Calculated properties

1. Ge3SiO8 (space group P2/m), neutral Si vacancy, 48-atom cell: PBE mean outward shift of the defect site's first shell of neighbours 0.167 Å, largest shift of a host atom 0.247 Å
2. ZnHg4Te5 (space group Imm2): PET-OMat-S+D3(BJ) (machine-learned potential) volume 33.7 Å³/atom
3. γ-Ge3N4 (space group Fd-3m), neutral Ge vacancy (6-fold site), 28-atom cell: PBEsol+D3 net spin moment of the cell 4 μB, largest spin moment on one atom 0.221 μB
4. anatase TiO2, neutral O vacancy, 30-atom cell: PBEsol calculated widest gap near the Fermi level 2.525 eV, calculated gap between filled and empty levels 0.000 eV; vs experimental value: undoped TiO2 (anatase, I41/amd): band gap 3.2 eV
5. 1T-TiTe2 (space group P-3m1), atomically thin sheet, 3 layers: rev-vdW-DF2 cleavage energy 0.44 J/m2
6. ZrHf2C2N (space group P3m1), under +2.4% of biaxial strain in the (0001) plane: PBEsol density of states within about 0.4 eV of the Fermi level 0.185 states/eV per atom
7. CuCo9(010) surface (space group Amm2), 18.8 Å film: MACE-MPA-0 (machine-learned potential) surface energy 2.65 J/m2
8. low quartz (SiO2): PBE formation energy -2.80 eV/atom; vs experimental value: formation enthalpy -910.9 kJ/mol (low quartz (α-quartz), 298 K)
9. B3BiAsSb(11-20) surface (space group P3m1), 5.5 Å film: PBEsol calculated band gap 0.00 eV
10. LiNbO3-type TaLiO3: r²SCAN (remark: doubtful) hole mass (harmonic mean over directions) 1.959 m_e
11. TiGeSi, film with its surfaces parallel to the (001) planes, about 9 Å thick (on the ordered crystal's own axes), with Pd for the outermost Ge: PBEsol work function 4.32 eV
12. SnGeSeTe(11-20) surface (space group R3m), 6.3 Å film: PBEsol calculated band gap 0.32 eV
13. SnNbSe2S2 (space group P2/m): MACE-MPA-0 (machine-learned potential) (remark: doubtful: it includes the strain energy of another functional's geometry) formation energy -0.58 eV/atom
14. Sc2GaN3 (space group P-3m1): PBE lattice constant a 3.161 Å, lattice constant c 7.588 Å, density 5.100 g/cm³, mean distance to the nearest neighbour 2.210 Å, mean distance from Ga to its 6 nearest neighbours 2.183 Å
15. Ca4SeS3 (space group Pm-3m): r²SCAN elastic Debye temperature 429.8 K
16. rock-salt BiLu(001) surface, 18.4 Å film: rSCAN work function 4.11 eV